Computed values

B3LYP-D4/C-PCM with no outer waters gives [CdBr(H2O)5]+ in water (singlet state, distorted octahedral geometry) a d(Cd–Br) of 2.617 Å, a r_min(Cd–O_water) of 2.374 Å and a longest Cd–OH2 bond length of 2.391 Å.